DFT results

cubic BaCu2 [Fd-3m] by r²SCAN+rVV10 -> volume per atom 20.5 Å^3/atom